amorphous SiO₂ dried to 1.4 free OH per nm², with strained Si atoms exposed, reaction AsH3 → AsH2* + H* (with the H going to the surface's O, opening one of the surface's Si-O bonds), 1.45 nm² cell by r2SCAN+rVV10 (remark: one patch of a glass that a learned potential made; the slab has a lower form) → length of the new H-O bond in the product 0.96 Å, length of the new As-Si bond in the product 2.33 Å